Computed values

Rh2Si [No. 62], (111) surface, outer planes as cut: Rh/Si/Si/Rh at depths of 0.0/0.6/0.8/0.9 Å, axes: 5.5 × 3.9 × 7.4 Å; RPBE//rev-vdW-DF2 (remark: not checked against measurements); surface energy γ (at mid-range chemical potentials) 1.74 J/m^2
MoF3(ads) → MoF2(ads) + F(ads) on the Mo(321) surface; r2SCAN+rVV10//rev-vdW-DF2 (remark: this method puts whole depositions too far uphill); reaction energy with each species adsorbed separately -0.73 eV
O at an interstitial site in a-InGaZnO4, at a site where it rests at charge 0 as a peroxide ion, with O bonded to Ga at 1.86 Å, Ga at 2.25 Å, and O bonded to Zn at 1.92 Å; HSE06 (remark: a learned potential made the glass; not checked against measurements, and a related check on crystals missed; a single hole may be bound too weakly; one site in one model; includes a lasting rearrangement of the glass); E_c − ε(-/0) 1.22 eV; E_c − ε(2-/-) 1.32 eV; ε(-/0) − E_v 1.27 eV; ε(2-/-) − E_v 1.16 eV
PhSH adsorbed on bare θ-TaN(0001), ending in Ta, coverage 1.12 per nm², reacted: split into C6H5S (on Ta) and H (on Ta), 1 S-H bond opened; vdW-DF2 (remark: the same calculation in r2SCAN+rVV10 missed its lab check; the surface is metastable, as it has a lower form; other products may be lower); reactive adsorption energy E_ads vs. gas-phase adsorbate (more negative = stronger binding) -4.58 eV
reaction step from RhCl3* and BH2* to RhCl2* and BH2Cl* on the Rh(111) facet; harmonic transition-state theory on optB88-vdW//rev-vdW-DF2 (remark: the same calculation in rev-vdW-DF2 missed its lab check on barriers); log10 k_fwd (s⁻¹ per site, unit coverages) at 200 °C 6.8; log10 k_fwd (s⁻¹ per site, unit coverages) at 300 °C 7.7; log10 k_fwd (s⁻¹ per site, unit coverages) at 400 °C 8.3; 300 °C reverse rate constant per site at unit coverages, log10(k/s⁻¹) 9.6
O_i near the a-Al2O3/a-InGaZn4O7 interface, distance to interface 2 = 5.4 Å, in a-Al2O3, CN(O) = 1 at q = +2, CN(Al) = 4 at q = -2; HSE06 (remark: one site in one model; the glass itself may hold the carrier; the defect moves or rebonds away from this site; not converged with the cell's size; its depth differs with its charge; this method missed its lab check); (0/-2) charge transition level above the VBM of amorphous InGaZn4O7 1.96 eV; E_CBM(a-InGaZn4O7) − ε(0/-2) 0.51 eV; (0/-2) charge transition level above the VBM of amorphous Al2O3 1.76 eV; E_CBM(a-Al2O3) − ε(0/-2) 3.68 eV
gallium-doped 3C-SiC (F-43m) with [Ga_Si] = 4.5×10²⁰ cm⁻³ (0.926% of that sublattice), periodic dopants in charge state q = 0, undoped lattice parameters from r2SCAN, w/o SOC; TASK on r2SCAN geometries (remark: not checked against measurements); E_V − E_F 0.055 eV; depth of the Fermi level below the CBM 2.007 eV
α-quartz SiO2 [No. 154], O self-interstitial paired with Si-site Zr, charge +2, spin 1, about C1 symmetry, nucleus: Zr with 5 O at 1.89 to 2.36 Å, part of the defect, 3.45 Å from the atom with the most spin; DD-PBE0 on HSE06 geometries (remark: the sign means little, as η is near 1); ⁹¹Zr nuclear quadrupole coupling constant (NQCC) 31.3 MHz
RhAl [Pm-3m], C trapped at a vacancy of Al, C next to 1 Al and 4 Rh; r2SCAN; lowest of the three local vibrational mode energies of C (host atoms fixed) 52 meV; second-lowest of the three local vibrational mode energies of C (host atoms fixed) 67 meV; highest vibrational mode energy ħω of C (host atoms fixed) 67 meV
the gas-phase reaction BH2(SiMe3) → BH2 + SiMe3; a collision-limit estimate on CCSD(T)//PBE0-D3(BJ) (remark: not checked against measurements); log₁₀ of the upper-bound high-pressure-limit rate coefficient in s⁻¹ at 200 °C -22.0; log₁₀ of the upper-bound high-pressure-limit rate coefficient in s⁻¹ at 300 °C -15.1; log₁₀ of the upper-bound high-pressure-limit rate coefficient in s⁻¹ at 400 °C -10.2
pair of neutral Mg atoms in vacuum, ΔE = E_pair − ΣE_atom, lowest electronic state identified; scalar-relativistic PBE0 (remark: not checked against measurements); pair interaction energy at an interatomic distance of 1.4 Å 12.34 eV; pair interaction energy at an interatomic distance of 1.5 Å 9.806 eV; pair interaction energy at an interatomic distance of 1.6 Å 7.848 eV; pair interaction energy at an interatomic distance of 1.8 Å 5.047 eV; pair interaction energy at an interatomic distance of 2 Å 3.268 eV; pair interaction energy at an interatomic distance of 2.2 Å 1.900 eV
otherwise H-covered Si(001)-2×1 with rebonded SB steps, reaction Si2H5* + H* → SiH2* + SiH4(g) (elimination from an adsorbed fragment; the group's SiH3 leaves with the other site's H) at two neighbouring rebonded atoms at a step's foot (Si-Si2H5 and Si-H), 4.73 nm² cell; transition-state theory on r2SCAN+rVV10 (remark: not checked against measurements); log10 of the rate constant in s⁻¹ at 400 °C -7.5; log10 of the rate constant in s⁻¹ at 600 °C -3.1; log10 of the rate constant in s⁻¹ at 800 °C -0.3; log10 of the rate constant in s⁻¹ at 1000 °C 1.6
Cu [Fm-3m], Pt migration by the vacancy mechanism, path: the lowest for long-range travel, on Cu's site, paired with a vacancy of Cu; RPBE (remark: the same calculation in PBEsol missed its lab check); minimum eigenvalue of ΔP_ij = P_ij(saddle) − ⟨P_ij(ground state)⟩, averaged over orientations, P being the elastic dipole tensor (positive for expansion) -2.6 eV; ΔP_2 (ΔP_1 ≤ ΔP_2 ≤ ΔP_3), principal values of the saddle-point elastic dipole minus the orientation-averaged ground-state dipole, positive = expansive -0.2 eV; ΔP_max, largest principal elastic dipole of the transition state after subtracting the orientation-averaged ground-state dipole (positive for dilatation of the crystal) 5.3 eV
the reaction IrCl(CO)3* + Si* → Ir(CO)3* + SiCl* on Ir(111); rev-vdW-DF2; transition-state Ir–Cl bond length for the bond being broken 3.27 Å; Cl–Si distance in the transition state, forming bond 2.57 Å; absolute value of the transition-state imaginary frequency, frozen slab 75 1/cm; Bader charge on the adsorbate in the transition state (net) 0.40 e; ΔE_ZPE‡ for the forward reaction -0.02 eV
clean W(110), reaction Mo(NMe2)4 → Mo(NMe2)3* + NMe2* (Mo(NMe2)4 = tetrakis(dimethylamido)molybdenum) at a full inhibitor layer of bis(dimethylamino)dimethylsilane (bound by SiMe2(NMe2)2 → SiC4H12N* + C2H6N*; 1.3 per nm²), 1.48 nm² of surface per supercell; rev-vdW-DF2//r2SCAN+rVV10 (remark: not checked against measurements; the inhibitors move aside, over an unknown barrier); ΔE‡ relative to the separated reactants 1.94 eV; E_TS − E_IS, with the adsorbed state as initial state (IS) 2.51 eV; inhibitor-induced shift in transition-state energy (inhibited minus uninhibited surface, each at its best site) 6.18 eV
Cu2O [Pn-3m], Cl on O's site next to interstitial H, in its lowest form at each charge; HSEsol (remark: the supercell may bias an open shell's anisotropy; not checked against measurements); min. slope of formation energy vs. (001) biaxial tensile strain across orientational variants of the defect, q = -1, E_F = VBM -4 meV/%; max. slope of formation energy vs. (001) biaxial tensile strain across orientational variants of the defect, q = -1, E_F = VBM 18 meV/%; strain sensitivity of the defect formation energy under [110] uniaxial tensile stress, signed minimum over orientations (q = -1, Fermi level at VBM) -45 meV/%; formation energy change per unit tensile strain under [110] uniaxial stress, highest value over orientations, q = -1, E_F at the valence band maximum 56 meV/%
gaseous TiF2(NH3), name: amminedifluorotitanium; r2SCAN-D4//ωB97X-D3(BJ) (remark: the singlet is spin-contaminated, so the true gap is probably about twice this); E(singlet) − E(triplet) 0.31 eV
wurtzite-type GaN with scandium substituted on 66.7% of the cation sites, fully relaxed Sc32Ga16N48 supercell, one special quasi-random structure; HSE06; a 3.550 Å; lattice constant c 4.648 Å
Ta2N [No. 162], migration of the Cl interstitial, at rest Cl takes a site of N and pushes that atom out, in the fastest direction, within the (001) plane, under 1 bar each of HCl and H2, as if the solution stayed dilute and no compound formed; RPBE + harmonic transition-state theory on rescaled r2SCAN geometries and vibrations (remark: not checked against measurements; the lowest interstitial has a host atom off its site, which may take a high barrier to reach; the small cell strains the saddle, raising its energy; reaching this path from the most stable site may cost more); common logarithm of the permeability coefficient in atoms per metre per second at 100 °C -80.3; common logarithm of the permeability coefficient in atoms per metre per second at 400 °C -37.3; common logarithm of the permeability coefficient in atoms per metre per second at 800 °C -17.2
perovskite polymorph of BaSnO3, relaxed to zero stress, I4/mcm symmetry, referred to the pseudocubic cell with a ≤ b ≤ c; PBEsol (remark: not checked against measurements; its symmetry isn't settled); average bond angle at the anions bridging octahedra 175.4 deg
decomposition of adsorbed Ru(cyclo[C(CHCH3)CHCHCHCH]) to an adsorbed ruthenium atom and adsorbed cyclo[C(CHCH3)CHCHCHCH] on the aluminum-terminated (100) surface of RuAl; r2SCAN+rVV10//rev-vdW-DF2 (remark: this method puts whole depositions too far uphill); reaction energy with each species adsorbed separately 0.78 eV
O vacancy near the interface of SiO2 on the polar faces of 4H-SiC, in a-SiO2 3.1 Å from interface 1, the Si-face 4H-SiC(0001)/a-SiO2 interface, site bound to 2 Si; HISS (remark: one site in one model; the same calculation in HSE06 missed its lab check); disproportionation energy U_eff for 2 D^q → D^(q+1) + D^(q−1), q = +1 -0.94 eV
a free-standing (-101) film of 4 cation layers cut from monoclinic (P21/c) ZrO2, bare; PBEsol on r2SCAN+rVV10 geometries (remark: not checked against measurements; the film left that phase as it relaxed, and what it became depends on the search); surface excess energy per unit area relative to the parent crystal, averaged over both sides 1.249 J/m^2; relative energy with the bulk monoclinic (P21/c) phase set to zero 689.3 meV per cation; absolute vacuum-level difference between the two surfaces 0.00 eV
Si2N2O [Cmc21], O on N's site next to a vacancy of N, charge -1, spin 1/2, about C1 symmetry, nucleus: Si with 1 O at 1.64 Å and 3 N at 1.69 to 1.75 Å, 3.31 Å from the atom with the most spin; PBEsol on HSE06 geometries (remark: the isotropic part lacks core polarization); ²⁹Si a_iso -66.0 MHz; b(²⁹Si) (A∥ = a + 2b) -3.40 MHz